Computed values

formula & space group & case & method & remark & computed bandgap [eV] & experiment \\
\hline
NaBO$_{2}$ (sodium metaborate) & C2/c, no. 15 & on the lattice of AgBO2 & HSE06+D3 & - & 5.55 & - \\
Cs2Y2CaMgSe6 & Amm2 & - & r²SCAN0 & - & 4.20 & - \\
hexagonal chromium disilicide & - & +1.5% uniaxial strain along [11-20] & GW (G0W0 from HSE06) & - & 0.76 & unstrained CrSi2 (P6222): band gap = 0.3 eV (approximate value) \\
KTe$_{3}$V & C222$_{1}$, no. 20 & - & TM & doubtful: the cell isn't fully relaxed & 0.00 & - \\
ZrZnInAl & Pmmm & - & HSE12s & - & 0.00 & - \\
ordered Cs$_{1.5}$K$_{0.5}$S & P-4m2, no. 115 & - & DFT (PBEsol) & - & 1.90 & - \\
RbAlSi & P-6m2 & on the lattice of CsAlSi & r2SCAN meta-GGA & - & 0.47 & - \\
InSe$_{2}$V & P-6m2, no. 187 & - & HISS & - & 0.00 & - \\